{"compound": "Hf3 S5 Te1", "system": "isolated sheet, +3% biaxial strain in its plane", "method": "PBEsol", "E_vac − E_VBM [eV]": 6.12}
{"compound": "O6 S1 Sn3", "system": "isolated sheet", "method": "PBE0@PBE", "E_vac − E_VBM [eV]": 6.58}